Computed values

According to RPBE, the (100) surface of SrNi4Zn8 [I4/mmm] (remark: relaxed again to a volume 8% larger than its try's) has a ΔE_H (RPBE) of -0.31 eV, a CO adsorption energy (RPBE) of -1.201 eV and a ΔE_H* − ΔE_CO* from RPBE of 0.90 eV.